Computed values

| crystal | symmetry | system | theory | remark | result |
|---|---|---|---|---|---|
| MgMnSc2 | Pmm2 | at 8 GPa | DFT-PBEsol | - | unit-cell parameter a 2.888 Å; lattice constant b 4.479 Å; unit-cell parameter c 5.430 Å; crystallographic density Dx 3.998 g cm⁻³; mean distance to the closest neighbouring atom 2.767 Å; mean distance d_avg of the 12 nearest atoms from the Mn site 2.904 Å |
| In6AlAs5Sb2 | Cm | - | PET-OMat-S (machine-learned potential) | without LO-TO splitting | highest phonon wavenumber at q = 0 (without LO–TO splitting) 320 cm^-1 |
| YAg2 | No. 139 | sheared by +2.25% between the [110] and [001] axes | DFT-PBE | - | theoretical Eg 0.00 eV |
| GaTe (gallium(II) telluride) | - | nanosheet, isotropic in-plane strain of -2.4% | DFT-PBEsol | - | ionization potential 5.16 eV |